Simulation summary

Q: What does PBEsol+D3(BJ) give for Al2TeS4 (C2/m)?
A: The hole effective mass m_h* harmonically averaged over directions is 0.907 m_e.